DFT results

* half-Heusler ZrPtSn: r²SCAN density 10.37 g/cm^3, energy relative to competing phases -266 meV atom⁻¹, cohesive energy 6.00 eV per atom
* Bi2Te2Se (R-3m): HSE06+D3 average volume per atom 30.5 Å³ per atom